Calculated properties

Within ωB97X-D3(BJ), gaseous PMe2(SiMe3)⁺ (doublet, cation of: dimethyl(trimethylsilyl)phosphine) is found to have a P-C distance (center to ligand) of 1.799 Å, a P-Si distance of 2.305 Å, a C-P-C angle of 109 degrees and a C-P-Si angle of 117 degrees.